When In4PSb3 in R3m (-3% biaxial strain in the (0001) plane) is calculated with HSE, the volume is 31 Å³ per atom.